C26H34Br4Ru2 in #2 / r2SCAN+rVV10 / electron effective mass for density of states calculations 4.4 m₀ / effective density of states for electrons at room temperature 2.3e+20 cm⁻³ / energy separation between the two lowest conduction bands 0.15 eV / mh* 16 m₀ / density of states effective mass of holes 9.6 m₀ / effective density of states for holes at room temperature 7.4e+20 cm⁻³
RaVS3 in Cmc21 / r2SCAN / electron effective mass for density of states calculations 5.5 m₀ / effective density of states for electrons at room temperature 3.3e+20 cm⁻³ / energy of the next same-spin conduction band above the lowest conduction band 0.00 eV / energy of the opposite-spin conduction band minimum above the CBM 0.13 eV / mh* 4.4 m₀ / density of states effective mass of holes 4.4 m₀
T′-phase lanthanum cuprate / r2SCAN / electron effective mass for density of states calculations 2.3 m₀ / effective density of states for electrons at room temperature 8.9e+19 cm⁻³ / energy of the next same-spin conduction band above the lowest conduction band 4.12 eV / mh* 0.53 m₀ / density of states effective mass of holes 2.7 m₀ / effective density of states for holes at room temperature 1.1e+20 cm⁻³
C6H2PO2F5 in #4 / r2SCAN+rVV10 / electron effective mass for density of states calculations 9.4 m₀ / effective density of states for electrons at room temperature 7.2e+20 cm⁻³ / energy separation between the two lowest conduction bands 0.00 eV / mh* 5.5 m₀ / density of states effective mass of holes 6.4 m₀ / effective density of states for holes at room temperature 4.1e+20 cm⁻³
BaGdAuS3 in #63 / r2SCAN / electron effective mass for density of states calculations 1.2 m₀ / effective density of states for electrons at room temperature 3.4e+19 cm⁻³ / energy of the next same-spin conduction band above the lowest conduction band 0.06 eV / mh* 0.98 m₀ / density of states effective mass of holes 1.1 m₀ / effective density of states for holes at room temperature 2.8e+19 cm⁻³
Rb3GdF6 in #5 / r2SCAN / electron effective mass for density of states calculations 0.39 m₀ / effective density of states for electrons at room temperature 6.1e+18 cm⁻³ / energy of the next same-spin conduction band above the lowest conduction band 0.17 eV / energy of the opposite-spin conduction band minimum above the CBM 0.05 eV / mh* 29 m₀ / density of states effective mass of holes 23 m₀
Rb2KYBr6 in #14 / r2SCAN+rVV10 / electron effective mass for density of states calculations 5.2 m₀ / effective density of states for electrons at room temperature 3e+20 cm⁻³ / energy separation between the two lowest conduction bands 0.00 eV / mh* 18 m₀ / density of states effective mass of holes 19 m₀ / effective density of states for holes at room temperature 2.1e+21 cm⁻³
Cs2CrTe3O12 in R-3m / r2SCAN / electron effective mass for density of states calculations 2.2 m₀ / effective density of states for electrons at room temperature 8.3e+19 cm⁻³ / energy of the next same-spin conduction band above the lowest conduction band 1.33 eV / mh* 4.7 m₀ / density of states effective mass of holes 4.6 m₀ / effective density of states for holes at room temperature 2.4e+20 cm⁻³
Rb8I3BrCl4 in #166 / r2SCAN+rVV10 / electron effective mass for density of states calculations 0.39 m₀ / effective density of states for electrons at room temperature 6.1e+18 cm⁻³ / energy separation between the two lowest conduction bands 0.85 eV / mh* 4.7 m₀ / density of states effective mass of holes 7.6 m₀ / effective density of states for holes at room temperature 5.2e+20 cm⁻³
Rb2CdSnTe4 in #121 / r2SCAN+rVV10 / electron effective mass for density of states calculations 0.34 m₀ / effective density of states for electrons at room temperature 5.1e+18 cm⁻³ / energy separation between the two lowest conduction bands 2.22 eV / mh* 0.89 m₀ / density of states effective mass of holes 2.6 m₀ / effective density of states for holes at room temperature 1e+20 cm⁻³
C14H12N2O5 in #2 / r2SCAN+rVV10 / electron effective mass for density of states calculations 11 m₀ / effective density of states for electrons at room temperature 9.7e+20 cm⁻³ / energy separation between the two lowest conduction bands 0.02 eV / mh* 14 m₀ / density of states effective mass of holes 7.4 m₀ / effective density of states for holes at room temperature 5e+20 cm⁻³
CsRb4KSb2 in #187 / r2SCAN+rVV10 / electron effective mass for density of states calculations 0.17 m₀ / effective density of states for electrons at room temperature 1.8e+18 cm⁻³ / energy separation between the two lowest conduction bands 2.04 eV / mh* 2.7 m₀ / density of states effective mass of holes 5.6 m₀ / effective density of states for holes at room temperature 3.3e+20 cm⁻³
C9H18N4O6 in #1 / r2SCAN+rVV10 / electron effective mass for density of states calculations 11 m₀ / effective density of states for electrons at room temperature 9.2e+20 cm⁻³ / energy separation between the two lowest conduction bands 0.29 eV / mh* 8.1 m₀ / density of states effective mass of holes 9.3 m₀ / effective density of states for holes at room temperature 7.1e+20 cm⁻³
Li2CuP2O7 in C2/c / r2SCAN / electron effective mass for density of states calculations 16 m₀ / effective density of states for electrons at room temperature 1.6e+21 cm⁻³ / energy of the next same-spin conduction band above the lowest conduction band 3.06 eV / mh* 16 m₀ / density of states effective mass of holes 13 m₀ / effective density of states for holes at room temperature 1.2e+21 cm⁻³
Sr2Ag2US6 in #12 / r2SCAN+rVV10 / electron effective mass for density of states calculations 22 m₀ / effective density of states for electrons at room temperature 2.6e+21 cm⁻³ / energy separation between the two lowest conduction bands 0.30 eV / mh* 0.81 m₀ / density of states effective mass of holes 1.0 m₀ / effective density of states for holes at room temperature 2.5e+19 cm⁻³
Cu2CdO4 in I41/a / r2SCAN / electron effective mass for density of states calculations 3.2 m₀ / effective density of states for electrons at room temperature 1.5e+20 cm⁻³ / energy separation between the two lowest conduction bands 0.82 eV / mh* 3.5 m₀ / density of states effective mass of holes 3.5 m₀ / effective density of states for holes at room temperature 1.6e+20 cm⁻³
yttrium oxyhydroxide in #11 / r2SCAN / electron effective mass for density of states calculations 0.51 m₀ / effective density of states for electrons at room temperature 9.2e+18 cm⁻³ / energy separation between the two lowest conduction bands 0.38 eV / mh* 1.7 m₀ / density of states effective mass of holes 2.4 m₀ / effective density of states for holes at room temperature 9.6e+19 cm⁻³
Ra3SrS4 in Cmmm / r2SCAN+rVV10 / electron effective mass for density of states calculations 0.64 m₀ / effective density of states for electrons at room temperature 1.3e+19 cm⁻³ / energy separation between the two lowest conduction bands 0.06 eV / mh* 1.0 m₀ / density of states effective mass of holes 3.3 m₀ / effective density of states for holes at room temperature 1.5e+20 cm⁻³
Nd6TcO12 in #148 / r2SCAN / electron effective mass for density of states calculations 6.9 m₀ / effective density of states for electrons at room temperature 4.5e+20 cm⁻³ / energy of the next same-spin conduction band above the lowest conduction band 0.00 eV / energy of the opposite-spin conduction band minimum above the CBM 0.40 eV / mh* 10 m₀ / density of states effective mass of holes 12 m₀
Tl2PtI4Br2 in #12 / r2SCAN+rVV10 / electron effective mass for density of states calculations 0.54 m₀ / effective density of states for electrons at room temperature 9.9e+18 cm⁻³ / energy separation between the two lowest conduction bands 1.06 eV / mh* 0.91 m₀ / density of states effective mass of holes 1.9 m₀ / effective density of states for holes at room temperature 6.6e+19 cm⁻³
thulium nickelate perovskite in #14 / r2SCAN+U / electron effective mass for density of states calculations 3.3 m₀ / effective density of states for electrons at room temperature 1.5e+20 cm⁻³ / energy of the next same-spin conduction band above the lowest conduction band 0.00 eV / energy of the opposite-spin conduction band minimum above the CBM 1.28 eV / mh* 0.78 m₀ / density of states effective mass of holes 0.97 m₀
Al2PuCl8 in C2/c / r2SCAN+rVV10 / electron effective mass for density of states calculations 19 m₀ / effective density of states for electrons at room temperature 2e+21 cm⁻³ / energy of the next same-spin conduction band above the lowest conduction band 0.00 eV / energy of the opposite-spin conduction band minimum above the CBM 0.63 eV / density of states effective mass of holes 13 m₀ / effective density of states for holes at room temperature 1.2e+21 cm⁻³
Ba3Fe2RhO9 in P63mc / r2SCAN+U / electron effective mass for density of states calculations 5.7 m₀ / effective density of states for electrons at room temperature 3.4e+20 cm⁻³ / energy of the next same-spin conduction band above the lowest conduction band 0.00 eV / energy of the opposite-spin conduction band minimum above the CBM 2.32 eV / mh* 5.1 m₀ / density of states effective mass of holes 5.1 m₀
manganese tetrafluoride in #109 / r2SCAN+U / electron effective mass for density of states calculations 4.9 m₀ / effective density of states for electrons at room temperature 2.7e+20 cm⁻³ / energy of the next same-spin conduction band above the lowest conduction band 0.05 eV / energy of the opposite-spin conduction band minimum above the CBM 1.11 eV / mh* 7.3 m₀ / density of states effective mass of holes 4.1 m₀
TlSr2AcS4 in P2/m / r2SCAN+rVV10 / electron effective mass for density of states calculations 0.82 m₀ / effective density of states for electrons at room temperature 1.8e+19 cm⁻³ / energy separation between the two lowest conduction bands 1.81 eV / mh* 0.59 m₀ / density of states effective mass of holes 0.67 m₀ / effective density of states for holes at room temperature 1.4e+19 cm⁻³
GaAl2VO6 in R3 / r2SCAN+U / electron effective mass for density of states calculations 12 m₀ / effective density of states for electrons at room temperature 1.1e+21 cm⁻³ / energy of the next same-spin conduction band above the lowest conduction band 1.11 eV / mh* 9.2 m₀ / density of states effective mass of holes 11 m₀ / effective density of states for holes at room temperature 9.7e+20 cm⁻³
ZrSe2Cl12 in Fdd2 / r2SCAN+rVV10 / electron effective mass for density of states calculations 15 m₀ / effective density of states for electrons at room temperature 1.5e+21 cm⁻³ / energy separation between the two lowest conduction bands 0.00 eV / mh* 7.5 m₀ / density of states effective mass of holes 5.1 m₀ / effective density of states for holes at room temperature 2.9e+20 cm⁻³
magnesium thiogallate in #121 / r2SCAN / electron effective mass for density of states calculations 0.25 m₀ / effective density of states for electrons at room temperature 3.2e+18 cm⁻³ / energy separation between the two lowest conduction bands 0.86 eV / mh* 1.2 m₀ / density of states effective mass of holes 7.1 m₀ / effective density of states for holes at room temperature 4.7e+20 cm⁻³
KMg(SO4)2 in #2 / r2SCAN / electron effective mass for density of states calculations 2.2 m₀ / effective density of states for electrons at room temperature 8e+19 cm⁻³ / mh* 3.2 m₀ / density of states effective mass of holes 6.8 m₀ / effective density of states for holes at room temperature 4.4e+20 cm⁻³ / energy separation to the next valence band of the same spin 0.02 eV
GaAl3N4 in #31 / r2SCAN / electron effective mass for density of states calculations 0.30 m₀ / effective density of states for electrons at room temperature 4.1e+18 cm⁻³ / energy separation between the two lowest conduction bands 1.82 eV / mh* 1.1 m₀ / density of states effective mass of holes 1.7 m₀ / effective density of states for holes at room temperature 5.7e+19 cm⁻³
Zn3Mn2Si4O14 in #15 / r2SCAN+U / electron effective mass for density of states calculations 3.5 m₀ / effective density of states for electrons at room temperature 1.7e+20 cm⁻³ / energy of the next same-spin conduction band above the lowest conduction band 0.02 eV / energy of the opposite-spin conduction band minimum above the CBM 0.96 eV / mh* 5.6 m₀ / density of states effective mass of holes 7.2 m₀
NaCr2RhO8 in #12 / r2SCAN / electron effective mass for density of states calculations 2.4 m₀ / effective density of states for electrons at room temperature 9.1e+19 cm⁻³ / energy separation between the two lowest conduction bands 0.44 eV / mh* 2.7 m₀ / density of states effective mass of holes 8.7 m₀ / effective density of states for holes at room temperature 6.4e+20 cm⁻³